Compound & System & Method & Remark & Initial-state In 1s core-level binding energy shift relative to the In average in the defect-free film [eV] & Initial-state In 1s core-level binding energy shift relative to the same atom in the defect-free structure [eV] \\
\hline
low-density amorphous InGaZnO$_{4}$ (4.75 g/cm³) & In atom (bonded to 4 O; to 5 O without the defect; 2.32 Å from the defect) at an O vacancy (charge +2; the missing O was bonded to 1 In, 1 Ga and 1 Zn; nearest metals In at 2.3 Å, Zn at 2.4 Å, Ga at 2.7 Å, Zn at 2.9 Å and Zn at 3.5 Å) & DFT (r2SCAN) & not checked against measurements; a learned potential made the glass; includes a lasting rearrangement of the glass; without the cell's charged background, about 0.2 eV higher per unit of positive charge; with the core hole its sign may differ & 0.80 & 0.89 \\